{"compound": "TiN: the TiN(001) surface with 3 O added, structure 68148b", "method": "PBEsol", "energy relative to the starting structure [eV]": -1.00}
{"compound": "Al2O3: the α-Al2O3(0001) surface with 1 O and 3 H added, structure 0e752b", "method": "PBEsol", "energy relative to the starting structure [eV]": -3.14}
{"compound": "Si: silicon with 2 Pt and 2 H added, structure b1dea2", "method": "PBEsol", "energy relative to the starting structure [eV]": 0.10}
{"compound": "GaN defect geometry 780939 (atoms added: 3 Be and 2 H, atoms removed: 3 Ga, net charge: −1)", "method": "PBEsol", "energy relative to the starting structure [eV]": -1.12}
{"compound": "AlN: AlN with 1 C and 2 O added, and 2 N removed, structure 3be511", "method": "PBEsol", "energy relative to the starting structure [eV]": -0.06}
{"compound": "SiC: 4H-SiC with 3 C and 1 H added, and 1 Si removed, in charge state +1, structure b03eb7", "method": "PBEsol", "energy relative to the starting structure [eV]": -10.00}
{"compound": "HfO2: polar orthorhombic HfO2 with 1 N added and 3 O removed, in charge state −1, structure e82ba4", "method": "PBEsol", "energy relative to the starting structure [eV]": -0.75}
{"compound": "In2O3: In2O3 with 1 N, 2 O and 1 H added, structure 29b7a3", "method": "PBEsol", "energy relative to the starting structure [eV]": -0.91}